Computed values

γ-copper monobromide, external pressure of 1.5 GPa
functional: DD-r2SCANH
theoretical band gap: 1.85 eV
measured: CuBr (zincblende, F-43m) at ambient pressure: band gap = 3.0 eV (direct, approximate)

Mo4Pt3Ir (Cmm2)
functional: PET-OMat-S (machine-learned potential)
shear modulus (Hill average): 144.2 GPa
Young's modulus (Hill average): 367.2 GPa
Poisson's ratio (Hill average): 0.273
longitudinal speed of sound in a polycrystal: 5.403 km/s
transverse speed of sound in a polycrystal: 3.020 km/s
elastic Debye temperature: 403.7 K

monoclinic K2WO2F4 (C2/m)
functional: r2SCAN0+SOC
volume: 14.9 Å³ per atom

hexagonal IrB (iridium monoboride) (P-6m2)
functional: WC
theoretical band gap: 0.00 eV